{"compound": "cubic In2O3", "system": "F_i, in its lowest form at each charge", "method": "HSE06 hybrid DFT", "remark": "not checked against measurements", "ΔV_rel (q = -1, EF = EV) [Å^3]": 6.8, "relaxation volume at charge -1, Fermi level at the bottom of the conduction band [Å^3]": 0.9, "∂E^f/∂ε_biax, (001) plane, tensile ε > 0, q = -1, EF = VBM [meV/%]": -75, "strain derivative of the defect formation energy for uniaxial stress along [110] (tensile strain positive), charge state -1, EF at the VBM, minimum over defect orientations [meV/%]": -43, "formation energy change per unit tensile strain under [110] uniaxial stress, highest value over orientations, q = -1, EF at the valence band maximum [meV/%]": -7}
{"compound": "one Kr atom on free-standing graphene with a six-atom hole (one ring)", "method": "transition-state theory on rev-vdW-DF2 on r²SCAN+rVV10 geometries", "remark": "not checked against measurements; rough, by a factor of ten or more; no tunnelling", "log₁₀ of the per-pore translocation rate in s⁻¹ from gas at 25 °C and 1 bar": -2.1, "log₁₀ of the per-pore translocation rate in s⁻¹ from gas at 400 °C and 1 bar": 2.5}